PtSr2H4 [I4/mmm] by r2SCAN+D3(BJ) (remark: without LO-TO splitting) -> highest-frequency Γ mode without LO–TO splitting 2067 cm⁻¹
chalcopyrite CdSiP2, +3.6% uniaxial strain along [110] by DFT-r2SCAN (remark: without LO-TO splitting) -> highest-frequency Γ mode without LO–TO splitting 476 cm⁻¹
Al3Ru [Pm-3n] by DFT-r2SCAN (remark: without LO-TO splitting) -> highest-frequency Γ mode without LO–TO splitting 587 cm⁻¹
Ag2Sn3 [P-3m1], on the lattice of Ag2In3 by DFT-r2SCAN (remark: without LO-TO splitting) -> highest-frequency Γ mode without LO–TO splitting 148 cm⁻¹
W2NbS4Te2 [Cm], at 3 GPa by rVV10 (remark: without LO-TO splitting) -> highest-frequency Γ mode without LO–TO splitting 380 cm⁻¹
Ni2B [I4/mcm] by DFT-r2SCAN (remark: without LO-TO splitting) -> highest-frequency Γ mode without LO–TO splitting 497 cm⁻¹
Ni2Re [Cmcm] by HISS (remark: without LO-TO splitting) -> highest-frequency Γ mode without LO–TO splitting 292 cm⁻¹
Ga9NAs8 [P31m], +2.4% biaxial strain in the (10-10) plane by PET-MAD-S 1.6+D3(BJ) (machine-learned potential) (remark: without LO-TO splitting) -> highest-frequency Γ mode without LO–TO splitting 452 cm⁻¹
InAg5 [R32] by DFT-HSE06 (remark: without LO-TO splitting) -> highest-frequency Γ mode without LO–TO splitting 157 cm⁻¹
Ir2MoZr3 [Cmmm] by DFT-PBEsol (remark: without LO-TO splitting) -> highest-frequency Γ mode without LO–TO splitting 230 cm⁻¹
Ge2TiNbO6 [R3] by rVV10 (remark: without LO-TO splitting) -> highest-frequency Γ mode without LO–TO splitting 631 cm⁻¹
SnCa2GeAs4 [I-4] by DFT-r2SCAN (remark: without LO-TO splitting) -> highest-frequency Γ mode without LO–TO splitting 272 cm⁻¹
Al2ZnSe4 [P-42m], +1.5% uniaxial strain along [110] by DFT-PBEsol (remark: without LO-TO splitting) -> highest-frequency Γ mode without LO–TO splitting 398 cm⁻¹
CdSbP [C2], +0.5% uniaxial strain along [100] by DFT (LDA) (remark: without LO-TO splitting) -> highest-frequency Γ mode without LO–TO splitting 422 cm⁻¹
VRuPtAu [Pmmm], -3% biaxial strain in the (100) plane by DFT-r2SCAN (remark: doubtful; without LO-TO splitting) -> highest-frequency Γ mode without LO–TO splitting 233 cm⁻¹
KSbS2 [C2/c], -0.75% uniaxial strain along [010] by DFT-PBEsol (remark: without LO-TO splitting) -> highest-frequency Γ mode without LO–TO splitting 320 cm⁻¹
Al2GaBP4 [R3m] by DFT-r2SCAN (remark: without LO-TO splitting) -> highest-frequency Γ mode without LO–TO splitting 725 cm⁻¹
Ag2AsS3 [Imm2], -4.5% biaxial strain in the (100) plane, other dimensions held by DFT-PBEsol (remark: without LO-TO splitting) -> highest-frequency Γ mode without LO–TO splitting 390 cm⁻¹
CaCu5-type Pt5Sr, -2.4% biaxial strain in the (10-10) plane by DFT-PBEsol (remark: without LO-TO splitting) -> highest-frequency Γ mode without LO–TO splitting 231 cm⁻¹
ZnNiMg [Imma] by DFT-PBEsol (remark: without LO-TO splitting) -> highest-frequency Γ mode without LO–TO splitting 326 cm⁻¹
Cu2CaSiS4 [I-42m] by PET-OMAD-S (machine-learned potential) (remark: without LO-TO splitting) -> highest-frequency Γ mode without LO–TO splitting 510 cm⁻¹
La2MgSiO6 [I4/m], +2.4% biaxial strain in the (001) plane by DFT-PBEsol (remark: without LO-TO splitting) -> highest-frequency Γ mode without LO–TO splitting 743 cm⁻¹
AgZnPO4 [I-4] by PBEsol+U (remark: without LO-TO splitting) -> highest-frequency Γ mode without LO–TO splitting 995 cm⁻¹
W2InNaO8 [P-3m1] by DFT-PBEsol (remark: without LO-TO splitting) -> highest-frequency Γ mode without LO–TO splitting 994 cm⁻¹